As1 Cs1 P2 Zn4 in No. 123 by HSE06 -> volume 23 Å³/atom
Au2 Ba1 in No. 191, at the lattice parameters of BaCu2 by LDA -> density of states within about 0.2 eV of the Fermi level 0.449 states/eV per atom, mean Fermi velocity 6.122 10⁵ m/s
N2 Nb1 Ti3 in No. 44 by r2SCAN -> Drude plasma energy (mean over directions) 3.268 eV, resistivity times mean free path, ρλ (mean over directions) 15.14 10⁻¹⁶ Ω m²
Ag1 In1 Rh2 in No. 123, at the lattice parameters of Rh2ZnIn by optB88-vdW -> density of states within about 0.2 eV of the Fermi level 1.030 states/eV per atom, mean Fermi velocity 3.230 10⁵ m/s